## diamond cubic Si [Fd-3m], Ga_Si-Sn_Si pair, charge 0, spin 1/2, about C3v symmetry, nucleus: Si with 4 Si at 2.35 to 2.36 Å, 3.87 Å from the atom with the most spin, mean of 3 alike
r²SCAN on HSE06 geometries results
remark: probably depends on the cell's size; the isotropic part lacks core polarization
A_iso(²⁹Si): -8.39 MHz
axial component b of the ²⁹Si hyperfine tensor (A∥ = a + 2b): -3.74 MHz

## zinc-blende CSi, N_C-v_Si pair, 3C polytype, charge 0, spin 3/2, about C3v symmetry, nucleus: Si with 4 C at 1.88 to 1.89 Å, 4.6 Å from the atom with the most spin, mean of 3 alike
HSE06 results
remark: a state with opposed spins is lower; not HSE06's ground state; the isotropic part lacks core polarization
A_iso(²⁹Si): -2.08 MHz
axial component b of the ²⁹Si hyperfine tensor (A∥ = a + 2b): -0.46 MHz

## β-N₄Si₃ [P6₃/m], C_Si-C_Si pair, charge +1, spin 1/2, about Cs symmetry, nucleus: Si with 4 N at 1.71 to 1.77 Å, 3.95 Å from the atom with the most spin, mean of 2 alike
DD-PBE0 on HSE06 geometries results
remark: the isotropic part lacks core polarization
A_iso(²⁹Si): -3.25 MHz
axial component b of the ²⁹Si hyperfine tensor (A∥ = a + 2b): -0.78 MHz

## α-quartz O₂Si, Al_Si defect, charge +1, spin 1, about C2 symmetry, nucleus: Si with 4 O at 1.59 to 1.69 Å, 1.69 Å from the atom with the most spin, mean of 2 alike
PBEsol on HSE06 geometries results
remark: HSE06, which gave the structure, may spread the hole too far; the isotropic part lacks core polarization
A_iso(²⁹Si): 10.4 MHz
axial component b of the ²⁹Si hyperfine tensor (A∥ = a + 2b): 0.13 MHz